First-principles data

## Hf3NbO(111) surface (space group Pm-3m), Hf3Nb-terminated, with O beneath
DFT (r2SCAN) results
vacuum work function: 4.48 eV